Calculations on BeNH in P-3m1 with r2SCAN+rVV10 yield a B$_{0}$ of 70 GPa.

Calculations on tetragonal MgAg$_{3}$ intermetallic in P4/mmm with r²SCAN yield a B$_{0}$ of 88 GPa.

Calculations on rhombohedral Ga$_{2}$SbSe$_{2}$ in R$\bar{3}$m with r2SCAN+rVV10 yield a B$_{0}$ of 27 GPa.

Calculations on orthorhombic copper indium hafnium selenide CuInHfSe$_{3}$ in Cmcm with r2SCAN+rVV10 yield a B$_{0}$ of 43 GPa.

With r²SCAN, we obtain for cubic magnesium scandium sulfide MgSc$_{3}$S$_{4}$ in Pm$\bar{3}$m a B$_{0}$ of 98 GPa.

Calculations on trigonal MgPt$_{2}$Ga$_{2}$ intermetallic in P$\bar{3}$m1 with r2SCAN+rVV10 yield a B$_{0}$ of 136 GPa.

Calculations on tetragonal AuAg$_{4}$Cu$_{3}$Li$_{16}$Sb$_{8}$ in P$\bar{4}$m2 with r2SCAN+rVV10 yield a B$_{0}$ of 56 GPa.

With r2SCAN+rVV10, we obtain for tetragonal CuLaPO in P4/nmm a B$_{0}$ of 96 GPa.

With r2SCAN+U, we obtain for tetragonal chromium tin oxide Cr$_{2}$SnO$_{6}$ in P4$_{2}$/mnm a B$_{0}$ of 231 GPa.

With r2SCAN+rVV10, we obtain for triclinic ThGe$_{4}$S$_{6}$ in P$\bar{1}$ a B$_{0}$ of 20 GPa.

With r2SCAN+rVV10, we obtain for tetragonal CsRuC$_{3}$N$_{3}$ in P4bm a B$_{0}$ of 89 GPa.

With r2SCAN+rVV10, we obtain for trigonal zinc beryllium telluride ZnBe$_{2}$Te$_{3}$ in P3m1 a B$_{0}$ of 57 GPa.

Calculations on triclinic potassium barium copper oxide K$_{7}$Ba$_{5}$Cu$_{7}$O$_{12}$ in P$\bar{1}$ with r2SCAN+U yield a B$_{0}$ of 49 GPa.

With r²SCAN, we obtain for Na3SrO in P4/nmm a B$_{0}$ of 16 GPa.

With r2SCAN+rVV10, we obtain for InGa3S4 in Cmce a B$_{0}$ of 34 GPa.

With GGA-PBEsol, we obtain for trigonal Nb$_{2}$CH in P$\bar{3}$m1 a B$_{0}$ of 244 GPa.